First-principles data

Within PET-OMat-S (machine-learned potential), rhombohedral TiAlH6 (R-3, no. 148) (on the lattice of CrAlH6) is found to have a lowest Γ-point phonon frequency excluding acoustic modes (imaginary reported as negative) of -205.9 cm⁻¹.

NiP2 (P21/c) was studied in DFT-r2SCAN, where its transverse sound velocity v$_t$ of the polycrystalline aggregate equals 4.132 km/s and its Debye temperature from elastic wave velocities equals 566.6 K.